{"formula": "CuGeAsTe", "sg": "P-3m1", "case": "(0001) surface", "xc": "the study of adsorption in HSE06+D4 (starting from r²SCAN+rVV10's structures)", "adsorption energy E_ads of COOH calculated using HSE06 with the D4 dispersion correction [eV]": -0.62, "adsorption energy E_ads of HCOO calculated using HSE06 with the D4 dispersion correction [eV]": -0.26, "HSE06-D4 relative adsorption energy ΔΔE_ads(COOH − HCOO) [eV]": -0.36}